DFT results

Calculations on CdHg4SeTe4 in P1, #1 with LDA (remark: doubtful: it includes the strain energy of another functional's geometry) yield an excess enthalpy over a mechanical mixture of I-4 Cd5SeTe4 and I-4 Hg5SeTe4 of 0.964 meV atom⁻¹.